DFT results

Within r²SCAN+U, monoclinic beta-FeLiO2 is found to have a ρ of 4.37 g/cm3 and an energy relative to the most stable decomposition products of 13 meV/atom. Experiment gives FeLiO2 (cubic, Fm-3m) a density of 4.368 g/cm³ (single crystal).

RbKAu2 (I41/amd) was studied in DFT (PBE), where its V/N equals 42.6 Å³ per atom.